Task: estimate the PBEsol result for Cd4Zn6Se3STe6 (space group Cm, monoclinic).
Answer: excess enthalpy over a mechanical mixture of R3m Cd2Zn3S2Te3 and R3m Cd2Zn3Se2Te3 5.112 meV atom⁻¹